| Compound | System | Functional | Remark | Result |
|---|---|---|---|---|
| Si-terminated NiSi$_2$(111) with an adlayer of N atoms | surface cell area 1.15 nm² | optB88-vdW//rev-vdW-DF2 | not checked against measurements; the surface itself rearranges; at best metastable in rev-vdW-DF2; lies above a mixture of thinner and denser layers in rev-vdW-DF2; may be far too high, as forms that rebuild the surface were set aside | average formation energy per adsorbate with respect to N$_2$ gas, 5.2 adsorbates/nm² 0.05 eV |
| an adlayer of SiH3 on Mo(110) | 1.12 nm² cell | optB88-vdW//rev-vdW-DF2 | at best metastable in rev-vdW-DF2 | average formation energy per adsorbed species at 3.6 per square nanometre, relative to SiH$_4$ and H$_2$ in the gas phase -2.02 eV; average formation energy per adsorbed species at 4.5 per square nanometre, relative to SiH$_4$ and H$_2$ in the gas phase -1.98 eV; average formation energy per adsorbed species at 5.3 per square nanometre, relative to SiH$_4$ and H$_2$ in the gas phase -1.94 eV; average formation energy per adsorbed species at 6.2 per square nanometre, relative to SiH$_4$ and H$_2$ in the gas phase -1.77 eV; average formation energy per adsorbed species at 7.1 per square nanometre, relative to SiH$_4$ and H$_2$ in the gas phase -1.50 eV |
| CH-covered Si-terminated NbSi$_2$(10-12) | surface cell area 1.53 nm² | RPBE//rev-vdW-DF2 | not checked against measurements; the surface itself rearranges | average formation energy per adsorbed species at 7.8 per square nanometre, relative to CH$_4$ and H$_2$ in the gas phase 1.62 eV; average formation energy per adsorbed species at 9.8 per square nanometre, relative to CH$_4$ and H$_2$ in the gas phase 1.73 eV; average formation energy per adsorbed species at 10.4 per square nanometre, relative to CH$_4$ and H$_2$ in the gas phase 1.77 eV |
| adlayer of TaCp on N-terminated ε-TaN(10-11) | surface cell area 1.96 nm² | RPBE//rev-vdW-DF2 | not checked against measurements; a forced packing, past saturation | adsorbate formation energy averaged over the layer, 4.6 nm⁻², with chemical potentials set by Ta(s), CH$_4$(g) and H$_2$(g) 6.56 eV; adsorbate formation energy averaged over the layer, 5.1 nm⁻², with chemical potentials set by Ta(s), CH$_4$(g) and H$_2$(g) 7.04 eV |
| Si-terminated TaSi$_2$(10-12) with an adlayer of O atoms | surface cell area 1.53 nm² | r2SCAN+rVV10//rev-vdW-DF2 | not checked against measurements; the surface itself rearranges | average formation energy per adsorbate with respect to O$_2$ gas, 13.8 adsorbates/nm² -3.98 eV; average formation energy per adsorbate with respect to O$_2$ gas, 15.7 adsorbates/nm² -3.94 eV |
| an adlayer of C2H5 on Al-terminated Al3Ta(110) | 1.4 nm² cell | rev-vdW-DF2 | not checked against measurements | average formation energy per adsorbed species at 6.5 per square nanometre, relative to CH$_4$ and H$_2$ in the gas phase 1.27 eV; average formation energy per adsorbed species at 7.2 per square nanometre, relative to CH$_4$ and H$_2$ in the gas phase 1.44 eV |
| N(CH$_3$)$_2$(ads) on RuSi(110) (CsCl structure type), mixed Ru–Si termination | surface cell area 0.97 nm² | rev-vdW-DF2 | not checked against measurements | mean formation energy per adsorbate at 1.0 per nm², referenced to CH$_4$(g), NH$_3$(g) and H$_2$(g) 1.49 eV; mean formation energy per adsorbate at 2.1 per nm², referenced to CH$_4$(g), NH$_3$(g) and H$_2$(g) 1.45 eV; mean formation energy per adsorbate at 3.1 per nm², referenced to CH$_4$(g), NH$_3$(g) and H$_2$(g) 1.54 eV; mean formation energy per adsorbate at 4.1 per nm², referenced to CH$_4$(g), NH$_3$(g) and H$_2$(g) 1.53 eV; mean formation energy per adsorbate at 5.1 per nm², referenced to CH$_4$(g), NH$_3$(g) and H$_2$(g) 1.75 eV |
| CH$_3$C(ads) on IrAl(110), mixed Al–Ir termination | surface cell area 1.02 nm² | rev-vdW-DF2 | not checked against measurements; at best metastable in rev-vdW-DF2; a forced packing, past saturation | average formation energy per adsorbed species at 11.7 per square nanometre, relative to CH$_4$ and H$_2$ in the gas phase 3.14 eV |
| adlayer of Cp on Si-terminated TiSi(210) (axes b < c < a) | surface cell area 0.97 nm² | RPBE//rev-vdW-DF2 | not checked against measurements; a forced packing, past saturation | average formation energy per adsorbed species at 5.1 per square nanometre, relative to CH$_4$ and H$_2$ in the gas phase 7.75 eV |
| adlayer of MoCp on Si-terminated hexagonal MoSi2(10-11) | surface cell area 1.78 nm² | rev-vdW-DF2 | not checked against measurements; the surface itself rearranges; may be far too high, as forms that rebuild the surface were set aside | adsorbate formation energy averaged over the layer, 3.9 nm⁻², with chemical potentials set by Mo(s), CH$_4$(g) and H$_2$(g) 4.72 eV |
| adlayer of CH$_3$C on the Si termination of C54-structured TiSi$_2$(111) | surface cell area 1.36 nm² | rev-vdW-DF2 | not checked against measurements | average formation energy per adsorbed species at 0.7 per square nanometre, relative to CH$_4$ and H$_2$ in the gas phase 1.86 eV; average formation energy per adsorbed species at 2.9 per square nanometre, relative to CH$_4$ and H$_2$ in the gas phase 1.82 eV; average formation energy per adsorbed species at 4.4 per square nanometre, relative to CH$_4$ and H$_2$ in the gas phase 1.79 eV; average formation energy per adsorbed species at 8.8 per square nanometre, relative to CH$_4$ and H$_2$ in the gas phase 2.11 eV |
| Si-terminated MnP-type RhSi(011) with an adlayer of SiCl (axes b < a < c) | surface cell area 1.58 nm² | optB88-vdW//rev-vdW-DF2 | not checked against measurements; at best metastable in rev-vdW-DF2 | mean formation energy per adsorbate at 11.4 per nm², referenced to SiH$_4$(g), HCl(g) and H$_2$(g) -1.07 eV |
| an adlayer of C2H5 on Ru(0001) | 1.02 nm² cell | optB88-vdW//rev-vdW-DF2 | - | average formation energy per adsorbed species at 7.9 per square nanometre, relative to CH$_4$ and H$_2$ in the gas phase 1.21 eV; average formation energy per adsorbed species at 8.8 per square nanometre, relative to CH$_4$ and H$_2$ in the gas phase 1.45 eV |
| an adlayer of CH on Ir(211) | 1.09 nm² cell | rev-vdW-DF2 | lies above a mixture of thinner and denser layers in rev-vdW-DF2 | average formation energy per adsorbed species at 13.7 per square nanometre, relative to CH$_4$ and H$_2$ in the gas phase 1.15 eV |
| H adatom overlayer on Ni/Si-terminated NiSi(111) | surface cell area 1.16 nm² | rev-vdW-DF2 | not checked against measurements; the surface itself rearranges | average formation energy per adsorbate with respect to H$_2$ gas, 10.4 adsorbates/nm² -0.22 eV; average formation energy per adsorbate with respect to H$_2$ gas, 23.3 adsorbates/nm² 0.08 eV |
| adlayer of TiCp on N/Ti-terminated TiN(100) | surface cell area 1.34 nm² | optB88-vdW//rev-vdW-DF2 | not checked against measurements; at best metastable in rev-vdW-DF2 | adsorbate formation energy averaged over the layer, 3.0 nm⁻², with chemical potentials set by Ti(s), CH$_4$(g) and H$_2$(g) 4.29 eV; adsorbate formation energy averaged over the layer, 4.5 nm⁻², with chemical potentials set by Ti(s), CH$_4$(g) and H$_2$(g) 4.55 eV |